Q: What does r2SCAN+rVV10 give for KAmSe4 (P4/nbm)?
A: The root-mean-square displacement of K along one axis at 0 K is 0.065 Å, the root-mean-square displacement of Am along one axis at 0 K is 0.033 Å and the root-mean-square displacement of Se along one axis at 0 K is 0.045 Å.

Q: What does r2SCAN give for Li$_{4}$SeO$_{5}$ (C2/c, no. 15)?
A: The root-mean-square displacement of Li along one axis at 0 K is 0.082 Å, the root-mean-square displacement of Se along one axis at 0 K is 0.034 Å and the root-mean-square displacement of O along one axis at 0 K is 0.056 Å.

Q: What does r2SCAN+rVV10 give for Tl$_{2}$PbZrS$_{4}$ (thallium lead zirconium sulfide) (C2/c, no. 15)?
A: The root-mean-square displacement of Tl along one axis at 0 K is 0.045 Å, the root-mean-square displacement of Pb along one axis at 0 K is 0.040 Å, the root-mean-square displacement of Zr along one axis at 0 K is 0.041 Å and the root-mean-square displacement of S along one axis at 0 K is 0.055 Å.

Task: estimate the r2SCAN+U result for Sr$_{5}$Mn$_{5}$O$_{13}$ (strontium manganese oxide) (P4/m, no. 83).
Answer: root-mean-square displacement of Sr along one axis at 0 K 0.039 Å, root-mean-square displacement of Mn along one axis at 0 K 0.035 Å and root-mean-square displacement of O along one axis at 0 K 0.058 Å

Q: What does r2SCAN give for Na4VO4(OH) (Pnma)?
A: The root-mean-square displacement of Na along one axis at 0 K is 0.069 Å, the root-mean-square displacement of V along one axis at 0 K is 0.042 Å, the root-mean-square displacement of O along one axis at 0 K is 0.068 Å and the root-mean-square displacement of H along one axis at 0 K is 0.153 Å.

Task: estimate the r2SCAN result for YCuS$_{2}$ (yttrium copper sulfide) (P2$_{1}$2$_{1}$2$_{1}$, no. 19).
Answer: root-mean-square displacement of Y along one axis at 0 K 0.041 Å, root-mean-square displacement of Cu along one axis at 0 K 0.056 Å and root-mean-square displacement of S along one axis at 0 K 0.051 Å

Q: What does r2SCAN give for Sr$_{4}$OF$_{6}$ (P4$_{2}$/nmc, no. 137)?
A: The root-mean-square displacement of Sr along one axis at 0 K is 0.040 Å, the root-mean-square displacement of O along one axis at 0 K is 0.059 Å and the root-mean-square displacement of F along one axis at 0 K is 0.065 Å.

Task: estimate the r2SCAN result for TlCoUS$_{3}$ (thallium cobalt uranium sulfide) (Cmcm, no. 63).
Answer: root-mean-square displacement of Tl along one axis at 0 K 0.053 Å, root-mean-square displacement of Co along one axis at 0 K 0.048 Å, root-mean-square displacement of U along one axis at 0 K 0.031 Å and root-mean-square displacement of S along one axis at 0 K 0.053 Å

Q: What does r2SCAN give for EuHfS$_{3}$ (europium hafnium sulfide) (Pnma, no. 62)?
A: The root-mean-square displacement of Eu along one axis at 0 K is 0.040 Å, the root-mean-square displacement of Hf along one axis at 0 K is 0.032 Å and the root-mean-square displacement of S along one axis at 0 K is 0.052 Å.

Q: What does r2SCAN give for K$_{4}$CaNp$_{3}$O$_{12}$ (potassium calcium neptunium oxide) (Im-3m, no. 229)?
A: The root-mean-square displacement of K along one axis at 0 K is 0.062 Å, the root-mean-square displacement of Ca along one axis at 0 K is 0.045 Å, the root-mean-square displacement of Np along one axis at 0 K is 0.025 Å and the root-mean-square displacement of O along one axis at 0 K is 0.068 Å.

Task: estimate the r2SCAN+U result for LiMnFeF$_{6}$ (lithium manganese iron fluoride) (P321, no. 150).
Answer: root-mean-square displacement of Li along one axis at 0 K 0.093 Å, root-mean-square displacement of Mn along one axis at 0 K 0.045 Å, root-mean-square displacement of Fe along one axis at 0 K 0.042 Å and root-mean-square displacement of F along one axis at 0 K 0.064 Å

Task: estimate the r2SCAN result for wadeite-type TiRb$_{2}$Si$_{3}$O$_{9}$.
Answer: root-mean-square displacement of Rb along one axis at 0 K 0.050 Å, root-mean-square displacement of Ti along one axis at 0 K 0.038 Å, root-mean-square displacement of Si along one axis at 0 K 0.041 Å and root-mean-square displacement of O along one axis at 0 K 0.059 Å

Task: estimate the r2SCAN+rVV10 result for CaYAgTe$_{3}$ (calcium yttrium silver telluride) (Pnma, no. 62).
Answer: root-mean-square displacement of Ag along one axis at 0 K 0.048 Å, root-mean-square displacement of Ca along one axis at 0 K 0.059 Å, root-mean-square displacement of Y along one axis at 0 K 0.042 Å and root-mean-square displacement of Te along one axis at 0 K 0.040 Å

Task: estimate the r2SCAN result for α′-Ag3In (Pm-3m).
Answer: root-mean-square displacement of Ag along one axis at 0 K 0.044 Å and root-mean-square displacement of In along one axis at 0 K 0.041 Å

Q: What does r2SCAN give for K$_{6}$Pb$_{2}$O$_{5}$ (potassium lead oxide) (P-1, no. 2)?
A: The root-mean-square displacement of K along one axis at 0 K is 0.063 Å, the root-mean-square displacement of Pb along one axis at 0 K is 0.037 Å and the root-mean-square displacement of O along one axis at 0 K is 0.067 Å.

Task: estimate the r2SCAN+U result for Co$_{2}$Sr$_{3}$O$_{5}$Cl$_{2}$ (Imm2, no. 44).
Answer: root-mean-square displacement of Sr along one axis at 0 K 0.042 Å, root-mean-square displacement of Co along one axis at 0 K 0.040 Å, root-mean-square displacement of O along one axis at 0 K 0.061 Å and root-mean-square displacement of Cl along one axis at 0 K 0.056 Å

Task: estimate the r2SCAN result for Y(SeO3)2 (P21/c).
Answer: root-mean-square displacement of Y along one axis at 0 K 0.038 Å, root-mean-square displacement of Se along one axis at 0 K 0.040 Å and root-mean-square displacement of O along one axis at 0 K 0.065 Å

Task: estimate the r2SCAN result for RbNd$_{2}$CuS$_{4}$ (rubidium neodymium copper sulfide) (Cmcm, no. 63).
Answer: root-mean-square displacement of Rb along one axis at 0 K 0.051 Å, root-mean-square displacement of Nd along one axis at 0 K 0.036 Å, root-mean-square displacement of Cu along one axis at 0 K 0.053 Å and root-mean-square displacement of S along one axis at 0 K 0.053 Å

Task: estimate the r2SCAN result for Ca$_{4}$As$_{2}$S (I-42d, no. 122).
Answer: root-mean-square displacement of Ca along one axis at 0 K 0.054 Å, root-mean-square displacement of As along one axis at 0 K 0.043 Å and root-mean-square displacement of S along one axis at 0 K 0.060 Å

Q: What does r2SCAN give for BaRuAs$_{2}$O$_{8}$ (P-3, no. 147)?
A: The root-mean-square displacement of Ba along one axis at 0 K is 0.043 Å, the root-mean-square displacement of Ru along one axis at 0 K is 0.032 Å, the root-mean-square displacement of As along one axis at 0 K is 0.037 Å and the root-mean-square displacement of O along one axis at 0 K is 0.064 Å.

Task: estimate the r2SCAN result for DySr$_{2}$SbO$_{6}$ (P2$_{1}$/c, no. 14).
Answer: root-mean-square displacement of Sr along one axis at 0 K 0.041 Å, root-mean-square displacement of Dy along one axis at 0 K 0.029 Å, root-mean-square displacement of Sb along one axis at 0 K 0.028 Å and root-mean-square displacement of O along one axis at 0 K 0.059 Å

Q: What does r2SCAN give for Mg2GaTaN4 (Pmn21)?
A: The root-mean-square displacement of Mg along one axis at 0 K is 0.050 Å, the root-mean-square displacement of Ga along one axis at 0 K is 0.037 Å, the root-mean-square displacement of Ta along one axis at 0 K is 0.027 Å and the root-mean-square displacement of N along one axis at 0 K is 0.051 Å.

Q: What does r2SCAN give for Zn$_{2}$BaSi$_{2}$O$_{7}$ (Cmcm, no. 63)?
A: The root-mean-square displacement of Ba along one axis at 0 K is 0.041 Å, the root-mean-square displacement of Zn along one axis at 0 K is 0.043 Å, the root-mean-square displacement of Si along one axis at 0 K is 0.043 Å and the root-mean-square displacement of O along one axis at 0 K is 0.060 Å.

Task: estimate the r2SCAN result for orthorhombic BaZnTe2O7 (Ama2, No. 40).
Answer: root-mean-square displacement of Ba along one axis at 0 K 0.038 Å, root-mean-square displacement of Zn along one axis at 0 K 0.041 Å, root-mean-square displacement of Te along one axis at 0 K 0.031 Å and root-mean-square displacement of O along one axis at 0 K 0.058 Å

Task: estimate the r2SCAN+rVV10 result for NaSmTe$_{2}$ (sodium samarium telluride) (R-3m, no. 166).
Answer: root-mean-square displacement of Na along one axis at 0 K 0.077 Å, root-mean-square displacement of Sm along one axis at 0 K 0.039 Å and root-mean-square displacement of Te along one axis at 0 K 0.040 Å

Task: estimate the r2SCAN result for U$_{4}$Re$_{7}$Si$_{6}$ (uranium rhenium silicide) (Im-3m, no. 229).
Answer: root-mean-square displacement of U along one axis at 0 K 0.027 Å, root-mean-square displacement of Re along one axis at 0 K 0.026 Å and root-mean-square displacement of Si along one axis at 0 K 0.044 Å

Q: What does r2SCAN give for Ag$_{2}$SiS$_{3}$ (P2$_{1}$/c, no. 14)?
A: The root-mean-square displacement of Ag along one axis at 0 K is 0.057 Å, the root-mean-square displacement of Si along one axis at 0 K is 0.051 Å and the root-mean-square displacement of S along one axis at 0 K is 0.057 Å.

Q: What does r2SCAN give for Y2ZnS4 (Pnma)?
A: The root-mean-square displacement of Y along one axis at 0 K is 0.042 Å, the root-mean-square displacement of Zn along one axis at 0 K is 0.049 Å and the root-mean-square displacement of S along one axis at 0 K is 0.052 Å.

Task: estimate the r2SCAN+rVV10 result for SrCr$_{4}$Se$_{8}$ (strontium chromium selenide) (R-3m, no. 166).
Answer: root-mean-square displacement of Sr along one axis at 0 K 0.049 Å, root-mean-square displacement of Cr along one axis at 0 K 0.047 Å and root-mean-square displacement of Se along one axis at 0 K 0.044 Å

Task: estimate the r2SCAN result for marcasite-type ruthenium diphosphide (Pnnm, no. 58).
Answer: root-mean-square displacement of Ru along one axis at 0 K 0.029 Å and root-mean-square displacement of P along one axis at 0 K 0.042 Å

Q: What does r2SCAN give for Sm$_{4}$Ge$_{3}$S$_{12}$ (R3c, no. 161)?
A: The root-mean-square displacement of Sm along one axis at 0 K is 0.040 Å, the root-mean-square displacement of Ge along one axis at 0 K is 0.041 Å and the root-mean-square displacement of S along one axis at 0 K is 0.054 Å.

Q: What does r2SCAN give for trilithium heptaphosphide (Li$_{3}$P$_{7}$) (P2$_{1}$2$_{1}$2$_{1}$, no. 19)?
A: The root-mean-square displacement of Li along one axis at 0 K is 0.103 Å and the root-mean-square displacement of P along one axis at 0 K is 0.057 Å.